With TM, we obtain for Y2PSb [P4/mmm] an electronic density of states near the Fermi level (within about 0.2 eV) of 0.106 states/eV per atom.

Calculations on Ir [I4/mmm] with WC yield an electronic density of states near the Fermi level (within about 0.2 eV) of 1.194 states/eV per atom and an average electron speed at the Fermi level of 6.506 10⁵ m/s.

With TM, we obtain for Ba2CuO2F2 [I4/mmm] (shear strain of +5.4% between the [110] and [001] directions) an electronic density of states near the Fermi level (within about 0.2 eV) of 0.107 states/eV per atom.

Calculations on LaNiCuGa [R3m] with HSE06 yield an electronic density of states near the Fermi level (within about 0.2 eV) of 0.595 states/eV per atom and an average electron speed at the Fermi level of 4.554 10⁵ m/s.

Calculations on BaZn2InSn [I-4m2] with r2SCAN+SOC yield an electronic density of states near the Fermi level (within about 0.2 eV) of 0.356 states/eV per atom.

Calculations on TiRuPdGa [I-4m2] with r2SCAN yield an electronic density of states near the Fermi level (within about 0.2 eV) of 0.297 states/eV per atom, an average electron speed at the Fermi level of 5.862 10⁵ m/s, a Drude ħω_p (rms average over x, y and z) of 4.401 eV, an in-plane Drude plasma frequency of 1.361 eV, a bare c-axis plasma frequency ωp,c of 7.376 eV and a (ρλ)_avg over directions of 15.71 10⁻¹⁶ Ω m².

Calculations on Ga2Se2Te [R-3m] with HSE06 yield an electronic density of states near the Fermi level (within about 0.2 eV) of 0.201 states/eV per atom.

With HISS, we obtain for SrPtGa2 [R-3m] an electronic density of states near the Fermi level (within about 0.2 eV) of 0.639 states/eV per atom and an average electron speed at the Fermi level of 4.872 10⁵ m/s.

With MVS, we obtain for L12 MnNi3 [Pm-3m] (+1% uniaxial strain along [110]) an electronic density of states near the Fermi level (within about 0.2 eV) of 0.726 states/eV per atom, an average electron speed at the Fermi level of 3.523 10⁵ m/s, an electron spin polarization in an energy window around EF of -56.87 % and a maximum local spin moment of 3.564 μ_B. In the lab, unstrained MnNi3 (Pm-3m) shows an ordered moment of 3.2 μB (for Mn, ordered alloy).

Calculations on Zr2InC [R3m] (with the lattice vectors of Nb2InC) with BEEF-vdW yield an electronic density of states near the Fermi level (within about 0.2 eV) of 0.339 states/eV per atom and an average electron speed at the Fermi level of 4.543 10⁵ m/s.

With HSE06, we obtain for TaHfWMo [F-43m] (with the lattice vectors of TaNbWMo) an electronic density of states near the Fermi level (within about 0.2 eV) of 0.894 states/eV per atom and an average electron speed at the Fermi level of 6.920 10⁵ m/s.

With OFR2, we obtain for ScZrAl [I4mm] an electronic density of states near the Fermi level (within about 0.2 eV) of 0.753 states/eV per atom and an average electron speed at the Fermi level of 3.320 10⁵ m/s.